Simulation summary

Calculations on the N-decorated (11-21)[1-100] symmetric tilt grain boundary in hcp Ru (interstitial segregant, 4.77 atoms/nm² of boundary) with r2SCAN meta-GGA (remark: the solute changed the boundary's structure) yield a minimum N-Ru distance of 1.92 Å, a Bader partial charge on the N solute of -1.03 e and an expansion normal to the boundary relative to the clean boundary of 0.26 Å.